DFT results

Cs₂OsO₂Cl₄ (I4/mmm, No. 139) was studied in HISS, where its calculated minimum direct band gap equals 4.242 eV and its directional harmonic mean hole mass ⟨1/m_h*⟩⁻¹ equals 3.275 m_e.